Within LAK on r2SCAN geometries, an In atom (bonded to 5 O; 3.03 Å from the defect) at interstitial H (charge -1; as H on metal; nearest metals Ga at 1.7 Å, Zn at 1.8 Å, Zn at 2.6 Å, In at 3.0 Å and Ga at 3.1 Å) in amorphous InGaZnO4 (cooled at 270 K/ps) (remark: such values missed their lab check, which had only other elements; a learned potential made the glass; usually not the lowest form at this charge; the sign means little, as η is near 1) is found to have a ¹¹⁵In NMR quadrupolar coupling parameter C_Q of 216 MHz.